splitting of Mo(PF3)5* into Mo(PF3)4* and PF3* on the tetragonal MoSi2(112) surface with silicon as the outermost layer by rev-vdW-DF2 => Mo-P bond length in the transition state (breaking bond) 3.96 Å, imaginary frequency of the transition state (magnitude, rigid slab) 26 cm⁻¹, Bader charge on the adsorbate in the transition state (net) -0.40 e, change in forward activation energy on including zero-point energy -0.05 eV
Mo(PF2)2(PF3)(ads) → Mo(PF2)(PF3)(ads) + PF2(ads) on Mo(110) by rev-vdW-DF2 (remark: further bonds break past the saddle) => Mo-P bond length in the transition state (breaking bond) 3.87 Å, imaginary frequency of the transition state (magnitude, rigid slab) 44 cm⁻¹, Bader charge on the adsorbate in the transition state (net) -1.46 e, change in forward activation energy on including zero-point energy 0.00 eV